At the PBEsol level, adsorbed atomic F on the (0001) surface of Ru (P63/mmc) (unreconstructed, with the B step (close-packed, with a triangular microfacet), on the vicinal (01-19) surface with terraces 10.5 Å wide on average, between A and B steps in turn, one F per 8.1 Å of step, with F at the step, bonded to 2 Ru of the step's edge) (remark: not checked against measurements) shows an energy relative to the most stable terrace site of -0.43 eV.
At the RPBE on rescaled PBEsol geometries level, the O adatom on the (100) surface of Cu (Fm-3m) (unreconstructed, with the step along [011], on the vicinal (9 -1 1) surface with terraces 11.4 Å wide, one O per 7.6 Å of step, with O at the step, bonded to 2 Cu of the step's edge and 2 Cu of the terrace) (remark: not checked against measurements; sensitive to the k-mesh) shows an energy relative to the most stable terrace site of 0.00 eV.